Ta(110) (clean surface), surface Ta atom (bonded to 10 Ta, and to 2 F and S of the adsorbate; 0.1 Å above the adsorbate-free surface's top heavy atom) beside reacted SF6 (split into FS (on Ta) and 5 × F (on Ta)), adsorbed at an areal density of 0.81/nm² by RPBE ΔSCF on r2SCAN+rVV10 geometries (remark: its lab check passed, but had no case like this; other products may be lower) => Ta 4f7/2 core-level binding energy (CLBE, Fermi-level reference, aligned to one measured peak) 22.69 eV, Ta 4f7/2 core-level shift with respect to the substrate line 1.12 eV